Computed values

| Crystal | Space group | System | Method | Remark | Number density of defects degrading the 300 K lattice thermal conductivity by 10% [cm^-3] | Number density of defects degrading the 300 K lattice thermal conductivity by 50% [cm^-3] |
|---|---|---|---|---|---|---|
| 4H-silicon carbide | - | H in an interstitial position, 4H polytype, charge +1, no free-carrier scattering, averaged over directions | HSE06 (partly with r2SCAN force constants) + T-matrix and Boltzmann transport | the same calculation in r2SCAN missed its lab check on dopants that give free carriers; the defect's scattering is probably a little low; rough, as an atom is too loosely held to be harmonic | 3.1e+18 | 1.1e+20 |
| gallium nitride | - | Pt atom occupying a Ga lattice site, neutral, 3 unpaired electrons, averaged over directions | PBEsol (partly with r2SCAN force constants) + T-matrix and Boltzmann transport | the same calculation in r2SCAN missed its lab check; leaves out scattering by the defect's spin or reorientation | 2.2e+18 | 5.7e+19 |
| rhombohedral indium gallium zinc oxide | R3m, no. 160 | vacant O lattice site, ordered model, (1 Zn + 3 In)-coordinated O site, neutral, averaged over directions | PBEsol (partly with r2SCAN force constants) + T-matrix and Boltzmann transport | the same calculation in r2SCAN missed its lab check; the real, disordered material conducts heat much less well; a lower structure may have been missed; this charge state may not be the stable one | 1.1e+19 | 3.2e+20 |
| alpha-Al2O3 | R-3c | vacancy on Al's site, charge -3, no free-carrier scattering, averaged over directions | HSE06 (partly with r2SCAN force constants) + T-matrix and Boltzmann transport | the same calculation in r2SCAN missed its lab check on dopants that give free carriers; the defect's scattering is probably a little low; the change in the bonds probably reaches beyond the atoms calculated; a lower structure may have been missed; this charge state may not be the stable one | 2.9e+19 | 4.9e+20 |
| diamond cubic Si | Fd-3m | interstitial Cu, charge +1, no free-carrier scattering | r2SCAN + T-matrix and Boltzmann transport | this method missed its lab check on dopants that give free carriers; rough, as an atom is too loosely held to be harmonic | 4e+18 | 9.8e+19 |
| cubic BAs | F-43m | S on As's site, charge +1, no free-carrier scattering | HSE06 (partly with r2SCAN force constants) + T-matrix and Boltzmann transport | the same calculation in r2SCAN missed its lab check on dopants that give free carriers | 9.2e+17 | 1e+19 |
| zinc-blende InP | F-43m | Ta on In's site, charge +2, no free-carrier scattering | PBEsol (partly with r2SCAN force constants) + T-matrix and Boltzmann transport | the same calculation in r2SCAN missed its lab check on dopants that give free carriers; the defect's scattering is probably a little low; from a small supercell, whose images affect the defect strongly | 3.3e+18 | 4.8e+19 |
| cubic diamond (carbon) | - | F in an interstitial position, charge +1, no free-carrier scattering | PBEsol (partly with r2SCAN force constants) + T-matrix and Boltzmann transport | the same calculation in r2SCAN missed its lab check on dopants that give free carriers; from a small supercell, whose images affect the defect strongly; rough, as an atom is too loosely held to be harmonic | 3.9e+18 | 5.6e+19 |
| aluminum nitride | - | As atom occupying an Al lattice site, charge +2, no free-carrier scattering, averaged over directions | PBEsol (partly with r2SCAN force constants) + T-matrix and Boltzmann transport | the same calculation in r2SCAN missed its lab check on dopants that give free carriers; the defect's scattering is probably a little low | 8.6e+18 | 1.1e+20 |
| magnesium oxide | - | As atom occupying an O lattice site, neutral, 1 unpaired electron | r2SCAN + T-matrix and Boltzmann transport | this method missed its lab check; leaves out scattering by the defect's spin or reorientation | 1.2e+19 | 1.8e+20 |
| germanium | - | substitutional O impurity, neutral, O relaxed off the site | r2SCAN + T-matrix and Boltzmann transport | this method missed its lab check; rough, as an atom is too loosely held to be harmonic; sensitive to a small gap between the defect's levels | 3.2e+18 | 5e+19 |
| rutile germanium dioxide | P4_2/mnm, no. 136 | Y atom occupying a Ge lattice site, charge -1, no free-carrier scattering, averaged over directions | r2SCAN + T-matrix and Boltzmann transport | this method missed its lab check on dopants that give free carriers; the defect's scattering is probably a little low; rough, as an atom is too loosely held to be harmonic | 2.8e+19 | 4.2e+20 |